At the RPBE level, W at the Σ3 (112)[1-10] symmetric tilt grain boundary in fcc Cu (1.6 solute atoms per nm²) (remark: the same calculation in r2SCAN missed its lab check) shows an energy change on moving the solute from its most stable bulk Cu site to the most stable segregation site (negative if bound) of -0.15 eV.